{"compound": "HfIrSn", "space_group": "F-43m", "method": "r2SCAN+SOC", "density of states within about 0.2 eV of the Fermi level [states/eV per atom]": 1.168, "mean Fermi velocity [10⁵ m/s]": 2.655}
{"compound": "WMoIrAg", "space_group": "Pmm2", "system": "neutral Mo-on-W antisite (next to 6 Ag, 2 Ir and 4 W), 32-atom cell, from the pure elements", "method": "r2SCAN+D3(BJ)-ATM+SOC", "remark": "doubtful: it includes the strain energy of another functional's geometry", "formation energy [eV]": -0.3}